r²SCAN predicts that Vac_Ta^{0} in tetragonal Ti3TaRu4 [P4/mmm, tetragonal] (calculated in a cell of 32 atoms) has a mean outward displacement of first-shell atoms from the defect site of -0.014 Å and a largest host-atom relaxation distance of 0.107 Å.